Relaxed structures from a DFT study of O on N's site next to a vacancy of Al in AlN (P63mc)

They can include metastable forms, forms that only their symmetry keeps from distorting, and reference structures, such as a clean host or a free molecule. Many lattices were held, and may come from another functional. Learned potentials proposed many of the starting structures, and made any amorphous part.

A supercell with the defect (35 Al, 35 N and 1 O atoms, net moment 2 μB), relaxed in r2SCAN:
71
Lattice="-7.7678 -2.6908 -4.9789 7.7678 2.6908 -4.9789 4.6607 -8.0725 4.9789" pbc="T T T"
N 1.562 -0.902 -8.065
N -1.543 -0.892 -8.042
Al 0.01 -1.791 -7.462
N -1.557 -4.473 -5.565
N 1.559 -4.471 -5.565
N 4.663 -4.485 -5.57
N -3.099 -1.794 -5.556
N 0.002 -1.801 -5.565
N 3.11 -1.806 -5.565
N 4.828 0.794 -5.622
Al 1.553 -6.259 -4.984
Al 4.652 -6.278 -4.983
Al -3.108 -3.583 -4.979
Al -0.002 -3.585 -4.974
Al 3.112 -3.591 -4.974
Al -1.547 -0.89 -4.984
Al 1.568 -0.925 -4.953
Al 4.652 -0.925 -4.955
Al 6.225 1.813 -4.95
N -4.654 -6.281 -3.08
N -1.543 -6.282 -3.099
N 1.54 -6.28 -3.099
N 4.652 -6.275 -3.09
N 7.766 -6.259 -3.068
N -3.11 -3.593 -3.085
N -0.004 -3.588 -3.074
N 3.107 -3.593 -3.074
N 6.212 -3.59 -3.07
N -1.552 -0.891 -3.088
N 1.552 -0.913 -3.066
N 4.664 -0.91 -3.068
N 7.77 -0.896 -3.077
Al -3.1 -7.176 -2.49
Al -0.001 -7.183 -2.494
Al 3.103 -7.171 -2.487
Al 6.221 -7.172 -2.507
Al -4.658 -4.485 -2.487
Al -1.557 -4.484 -2.489
Al 1.548 -4.485 -2.49
Al 4.659 -4.49 -2.491
Al 7.766 -4.474 -2.496
Al -3.117 -1.789 -2.506
Al -0.01 -1.795 -2.483
Al 3.108 -1.798 -2.48
Al 6.218 -1.793 -2.483
Al 9.325 -1.787 -2.486
Al 4.666 0.89 -2.5
O 7.766 -4.223 -0.684
N -1.568 -9.872 -0.577
N 6.047 -7.28 -0.644
N -0.001 -7.165 -0.58
N 3.096 -7.161 -0.589
N -1.551 -4.5 -0.588
N 1.557 -4.482 -0.589
N 4.681 -4.48 -0.59
N 10.849 -4.481 -0.591
N 0.002 -1.792 -0.585
N 3.111 -1.796 -0.587
Al -0.002 -8.968 -0.024
Al -1.555 -6.285 0.008
Al 1.548 -6.271 0.008
Al 4.649 -6.26 0.025
Al -0.004 -3.586 0.001
Al 3.112 -3.585 0.001
Al 6.211 -3.568 -0.005
Al 1.558 -0.9 0
N 1.551 -6.275 1.909
N 4.652 -6.278 1.912
N 7.768 -6.291 2.073
Al 3.102 -7.18 2.488
Al 6.21 -7.186 2.478

A supercell with the defect (35 Al, 35 N and 1 O atoms, net moment 2 μB), relaxed in HSE06:
71
Lattice="-7.7678 -2.6908 -4.9789 7.7678 2.6908 -4.9789 4.6607 -8.0725 4.9789" pbc="T T T"
N 1.561 -0.905 -8.063
N -1.545 -0.892 -8.037
Al 0.007 -1.792 -7.46
N -1.555 -4.474 -5.561
N 1.559 -4.47 -5.561
N 4.662 -4.481 -5.567
N 0.004 -1.799 -5.562
N 3.111 -1.801 -5.561
N 4.856 0.781 -5.64
N -3.093 -1.796 -5.543
Al 1.549 -6.258 -4.978
Al 4.649 -6.275 -4.984
Al -3.105 -3.583 -4.977
Al -0.003 -3.585 -4.97
Al 3.111 -3.591 -4.97
Al -1.546 -0.889 -4.983
Al 1.566 -0.938 -4.941
Al 4.655 -0.938 -4.943
Al 6.24 1.821 -4.939
N -4.653 -6.279 -3.076
N -1.541 -6.281 -3.094
N 1.537 -6.278 -3.094
N 4.646 -6.272 -3.089
N 7.765 -6.258 -3.066
N -3.108 -3.595 -3.083
N -0.004 -3.585 -3.07
N 3.105 -3.589 -3.07
N 6.209 -3.587 -3.067
N -1.547 -0.887 -3.087
N 1.553 -0.908 -3.06
N 4.664 -0.906 -3.062
N 7.771 -0.897 -3.073
Al -3.096 -7.174 -2.487
Al -0.001 -7.21 -2.495
Al 3.096 -7.169 -2.486
Al 6.214 -7.172 -2.539
Al -4.657 -4.485 -2.486
Al -1.554 -4.488 -2.487
Al 1.547 -4.486 -2.487
Al 4.657 -4.487 -2.49
Al 7.766 -4.469 -2.501
Al -3.112 -1.789 -2.537
Al -0.007 -1.791 -2.48
Al 3.108 -1.794 -2.475
Al 6.218 -1.79 -2.478
Al 9.326 -1.787 -2.482
Al 4.641 0.905 -2.494
N 6.016 -7.293 -0.663
O 7.766 -4.222 -0.688
N -1.576 -9.874 -0.564
N -0.002 -7.157 -0.572
N 3.095 -7.16 -0.586
N -1.55 -4.496 -0.584
N 1.559 -4.479 -0.585
N 4.682 -4.479 -0.587
N 10.844 -4.481 -0.587
N 0.001 -1.793 -0.581
N 3.112 -1.795 -0.583
Al -0.002 -8.965 -0.041
Al -1.552 -6.283 0.01
Al 1.544 -6.27 0.01
Al 4.633 -6.251 0.036
Al -0.002 -3.586 0.005
Al 3.113 -3.582 0.004
Al 6.214 -3.568 0.001
Al 1.558 -0.9 0
N 1.555 -6.274 1.911
N 4.655 -6.277 1.918
N 7.768 -6.291 2.046
Al 3.105 -7.177 2.491
Al 6.235 -7.17 2.485

A supercell with the defect (35 Al, 35 N and 1 O atoms, net moment 2 μB), relaxed in PBEsol:
71
Lattice="-7.7678 -2.6908 -4.9789 7.7678 2.6908 -4.9789 4.6607 -8.0725 4.9789" pbc="T T T"
N 1.563 -0.901 -8.067
N -1.541 -0.892 -8.044
Al 0.012 -1.789 -7.465
N -1.557 -4.473 -5.566
N 1.558 -4.473 -5.566
N 4.663 -4.486 -5.571
N -3.1 -1.792 -5.563
N 0.002 -1.801 -5.566
N 3.11 -1.809 -5.567
N 4.807 0.804 -5.613
Al 1.554 -6.261 -4.986
Al 4.652 -6.28 -4.985
Al -3.108 -3.583 -4.981
Al -0.001 -3.586 -4.975
Al 3.111 -3.592 -4.976
Al -1.545 -0.888 -4.986
Al 1.57 -0.917 -4.96
Al 4.649 -0.917 -4.962
Al 6.215 1.809 -4.956
N -4.655 -6.282 -3.081
N -1.544 -6.281 -3.1
N 1.542 -6.281 -3.099
N 4.655 -6.276 -3.09
N 7.766 -6.261 -3.075
N -3.111 -3.592 -3.087
N -0.005 -3.59 -3.075
N 3.107 -3.594 -3.075
N 6.213 -3.592 -3.068
N -1.554 -0.892 -3.09
N 1.551 -0.916 -3.068
N 4.664 -0.913 -3.07
N 7.77 -0.896 -3.079
Al -3.101 -7.177 -2.491
Al -0.001 -7.171 -2.491
Al 3.106 -7.171 -2.489
Al 6.224 -7.173 -2.494
Al -4.658 -4.486 -2.489
Al -1.56 -4.483 -2.49
Al 1.549 -4.485 -2.492
Al 4.659 -4.492 -2.492
Al 7.766 -4.48 -2.495
Al -3.119 -1.79 -2.493
Al -0.012 -1.796 -2.486
Al 3.107 -1.8 -2.483
Al 6.219 -1.794 -2.485
Al 9.324 -1.788 -2.487
Al 4.676 0.884 -2.506
O 7.766 -4.239 -0.677
N -1.565 -9.871 -0.583
N 6.068 -7.269 -0.635
N 0 -7.165 -0.581
N 3.097 -7.16 -0.59
N -1.551 -4.502 -0.589
N 1.556 -4.482 -0.59
N 4.68 -4.48 -0.591
N 10.851 -4.481 -0.592
N 0.001 -1.791 -0.586
N 3.111 -1.796 -0.589
Al -0.001 -8.969 -0.022
Al -1.557 -6.285 0.01
Al 1.55 -6.269 0.009
Al 4.659 -6.263 0.019
Al -0.006 -3.585 -0.001
Al 3.112 -3.586 -0.001
Al 6.21 -3.569 -0.007
Al 1.558 -0.9 -0.002
N 1.55 -6.276 1.91
N 4.65 -6.278 1.911
N 7.768 -6.29 2.086
Al 3.101 -7.181 2.486
Al 6.201 -7.192 2.473

A supercell with the defect (35 Al, 35 N and 1 O atoms, net moment 2 μB), relaxed in RPBE:
71
Lattice="-7.7678 -2.6908 -4.9789 7.7678 2.6908 -4.9789 4.6607 -8.0725 4.9789" pbc="T T T"
N 1.563 -0.899 -8.065
N -1.542 -0.892 -8.044
Al 0.011 -1.789 -7.464
N -1.556 -4.475 -5.566
N 1.557 -4.476 -5.565
N 4.664 -4.486 -5.569
N -3.101 -1.792 -5.566
N 0.003 -1.798 -5.565
N 3.109 -1.809 -5.567
N 4.787 0.815 -5.605
Al 1.554 -6.264 -4.985
Al 4.654 -6.281 -4.985
Al -3.108 -3.582 -4.981
Al -0.001 -3.585 -4.975
Al 3.111 -3.593 -4.976
Al -1.547 -0.889 -4.986
Al 1.571 -0.915 -4.959
Al 4.647 -0.915 -4.962
Al 6.211 1.81 -4.955
N -4.655 -6.282 -3.08
N -1.544 -6.281 -3.099
N 1.543 -6.282 -3.099
N 4.657 -6.278 -3.088
N 7.767 -6.261 -3.074
N -3.111 -3.59 -3.085
N -0.005 -3.59 -3.074
N 3.107 -3.595 -3.074
N 6.214 -3.592 -3.068
N -1.556 -0.893 -3.088
N 1.551 -0.916 -3.068
N 4.663 -0.913 -3.07
N 7.77 -0.895 -3.078
Al -3.101 -7.177 -2.491
Al -0.001 -7.175 -2.496
Al 3.107 -7.172 -2.488
Al 6.227 -7.171 -2.491
Al -4.658 -4.486 -2.489
Al -1.56 -4.483 -2.49
Al 1.548 -4.486 -2.491
Al 4.659 -4.492 -2.493
Al 7.767 -4.482 -2.493
Al -3.122 -1.788 -2.49
Al -0.012 -1.796 -2.485
Al 3.107 -1.8 -2.482
Al 6.219 -1.794 -2.486
Al 9.323 -1.788 -2.488
Al 4.672 0.885 -2.51
O 7.766 -4.263 -0.667
N -1.563 -9.87 -0.586
N 6.087 -7.259 -0.627
N 0 -7.167 -0.585
N 3.1 -7.16 -0.588
N -1.553 -4.499 -0.588
N 1.556 -4.482 -0.589
N 4.68 -4.48 -0.591
N 10.852 -4.482 -0.591
N -0.002 -1.79 -0.585
N 3.11 -1.796 -0.587
Al -0.001 -8.969 -0.02
Al -1.556 -6.284 0.008
Al 1.551 -6.271 0.008
Al 4.663 -6.263 0.02
Al -0.007 -3.585 -0.001
Al 3.112 -3.586 -0.001
Al 6.211 -3.571 -0.006
Al 1.556 -0.899 -0.002
N 1.549 -6.277 1.91
N 4.651 -6.277 1.911
N 7.767 -6.29 2.055
Al 3.102 -7.18 2.486
Al 6.204 -7.191 2.469
